Calculated properties

transition-state theory on ωB97M-V//r2SCAN+rVV10 gives H2 adsorbed on a full inhibitor layer of (diethylamino)trimethylsilane (bound by SiMe3(NEt2) + H* → SiC3H9* + C4H11N; 0.7 per nm²) on amorphous SiO2 with a methylated surface, used as a model of SiOCH, having 2.8 Si-CH3 and 1.4 OH per square nanometer (surface cell area 1.45 nm², p = 10 Pa) (remark: r2SCAN+rVV10 missed its lab check on layers' densities and losses; one patch of a glass that a learned potential made; the slab may have a lower form) a log10 of the equilibrium fractional coverage by the intact molecule, ignoring reactions (250 °C) of -7.6.